1. TiMo3S6Se2, sheet, +3% biaxial strain in its plane: GFN1-xTB (tight binding) ΔE vs. the undeformed cell 13.93 meV/atom, mean normal membrane stress (tension positive) 2.274 N/m
2. LiCuTi4S8 [F-43m], uniaxial strain ∥ [111]: -1%: PET-OMAD-S (machine-learned potential) ΔE vs. the undeformed cell 0.489 meV/atom, uniaxial normal stress (compression negative) -0.872 GPa
3. hexagonal Mg2Ni, ε_biax = -2.4% in the (10-10) plane: EAM (force field) ΔE vs. the undeformed cell 5.598 meV/atom, direction-averaged in-plane stress σ_ip (positive for tension) -2.030 GPa
4. CuAu-ordered Ga2AsP, ε_biax = +1% in the (001) plane: PBE ΔE vs. the undeformed cell 1.464 meV/atom, direction-averaged in-plane stress σ_ip (positive for tension) 1.152 GPa
5. Ti4C3 [R3m], uniaxial strain ∥ [0001]: +1%: MEAM (force field) (remark: doubtful: it relaxed to a cell whose proportions differ from the given one's by over 8%) ΔE vs. the undeformed cell 1.063 meV/atom, uniaxial normal stress (compression negative) 2.851 GPa
6. FeCoNi [I4mm], ε_biax = +2% in the (100) plane: SevenNet-0 (machine-learned potential) ΔE vs. the undeformed cell 4.088 meV/atom, direction-averaged in-plane stress σ_ip (positive for tension) 2.991 GPa
7. HgZn7Te8 [Pm], -1.5% biaxial strain in the (010) plane: PET-OMat-S+D3(BJ) (machine-learned potential) ΔE vs. the undeformed cell 3.582 meV/atom, direction-averaged in-plane stress σ_ip (positive for tension) -1.310 GPa
8. nitrate of soda (NaNO3) [R32], +4.5% shear deformation between [1-100] and [0001]: PET-MAD-S 1.6 (machine-learned potential) ΔE vs. the undeformed cell 0.417 meV/atom, shear component of the stress tensor 0.281 GPa
9. BiSbSTe2, two-dimensional structure, -1% in-plane biaxial strain: PBE ΔE vs. the undeformed cell 1.904 meV/atom, mean normal membrane stress (tension positive) -0.861 N/m
10. In7P5As2 [R3m], ε_biax = +0.5% in the (0001) plane: GFN1-xTB (tight binding) ΔE vs. the undeformed cell 0.447 meV/atom, direction-averaged in-plane stress σ_ip (positive for tension) 0.532 GPa
11. Sc2InAlO6 [R3], ε_biax = +1% in the (0001) plane: PBE ΔE vs. the undeformed cell 2.409 meV/atom, direction-averaged in-plane stress σ_ip (positive for tension) 3.646 GPa
12. magnesium metagermanate (MgGeO3) [C2/m], +2% biaxial strain in (001), no Poisson relaxation: MACE-MPA-0 (machine-learned potential) ΔE vs. the undeformed cell 7.721 meV/atom, direction-averaged in-plane stress σ_ip (positive for tension) 5.206 GPa
13. In2GaAl2N5 [R3m], -2.4% biaxial strain in the (0001) plane: PBEsol ΔE vs. the undeformed cell 16.90 meV/atom, direction-averaged in-plane stress σ_ip (positive for tension) -9.120 GPa
14. Au4Pb2P3Sb [Cm], +1% uniaxial strain along [100]: PET-MAD-S 1.6 (machine-learned potential) ΔE vs. the undeformed cell 0.830 meV/atom, uniaxial normal stress (compression negative) 1.093 GPa
15. zinc blende gallium mononitride, ε_biax = +0.75% in the (001) plane: PBE+D3(BJ) (remark: doubtful: it includes the strain energy of another functional's geometry) ΔE vs. the undeformed cell 2.590 meV/atom
16. Ce2Al2GeSi [Imm2], +2% uniaxial strain along [001], other dimensions held: MACE-MPA-0 (machine-learned potential) ΔE vs. the undeformed cell 4.383 meV/atom, uniaxial normal stress (compression negative) 3.129 GPa
17. buetschliite (K2CaC2O6), +3% biaxial strain in (0001), no Poisson relaxation: r2SCAN ΔE vs. the undeformed cell 11.00 meV/atom, direction-averaged in-plane stress σ_ip (positive for tension) 4.215 GPa
18. Pb4SSeTe2 [P2/m], +5.4% shear strain between [100] and [010]: PET-MAD-S 1.6 (machine-learned potential) ΔE vs. the undeformed cell 6.970 meV/atom, shear component of the stress tensor 1.314 GPa
19. Pt3TeSe5 [P3m1], +1.6% biaxial strain in the (0001) plane: r2SCAN+D3(BJ) ΔE vs. the undeformed cell 5.762 meV/atom, direction-averaged in-plane stress σ_ip (positive for tension) 2.609 GPa
20. L12 ScIn3, ε_biax = -1.5% in the (111) plane: PET-OMat-S (machine-learned potential) ΔE vs. the undeformed cell 2.929 meV/atom, direction-averaged in-plane stress σ_ip (positive for tension) -1.397 GPa
21. CaH2O2, sheet, +3% biaxial strain in its plane: PW91 ΔE vs. the undeformed cell 7.335 meV/atom, mean normal membrane stress (tension positive) 1.666 N/m
22. InGa3P3Sb [Pmm2], -1.2% uniaxial strain along [100]: optB88-vdW ΔE vs. the undeformed cell 1.100 meV/atom, uniaxial normal stress (compression negative) -1.167 GPa
23. ZrTiSn2S8, two-dimensional structure, +1.5% in-plane biaxial strain: PBE ΔE vs. the undeformed cell 3.616 meV/atom, mean normal membrane stress (tension positive) 1.157 N/m
24. LiCaMg2 [P4/mmm], ε_biax = +2.4% in the (001) plane: MACE-MPA-0 (machine-learned potential) ΔE vs. the undeformed cell 2.311 meV/atom, direction-averaged in-plane stress σ_ip (positive for tension) 0.587 GPa